First-principles data

| formula | space group | method | remark | result |
|---|---|---|---|---|
| BaHfWO6 | P312, No. 149 | HSE06 | - | computed Eg 4.85 eV |
| PdIn | Pm-3m, No. 221 | PBE | - | density ρ 10.17 g/cm³; formation energy with respect to competing phases 13 meV atom⁻¹; E_coh 3.50 eV/atom; DOS at the Fermi level 0.40 per eV per atom |
| PrCuPtO4 | C2/c | PBE | 4f moments left out | net magnetic moment μ 0.06 μB/atom |
| FeO | Immm, No. 71 | r²SCAN+U | the magnetic order is undecided | net magnetic moment μ 0.00 μB/atom |
| Pb2Bi2O4Te | I4/mmm | HSE06 | - | computed minimum direct band gap 1.78 eV; density ρ 8.97 g/cm³ |
| NaNiFeO4 | P2/m, No. 10 | r2SCAN | - | density ρ 4.33 g/cm³; formation energy with respect to competing phases 33 meV atom⁻¹; E_coh 4.53 eV/atom; DOS at the Fermi level 0.03 per eV per atom |
| Cr2VO5 | Cc, No. 9 | r²SCAN+U | - | density ρ 4.87 g/cm³; formation energy with respect to competing phases 21 meV atom⁻¹ |
| KNaTa2O6 | R3, No. 146 | HSE06 | - | computed Eg 6.17 eV |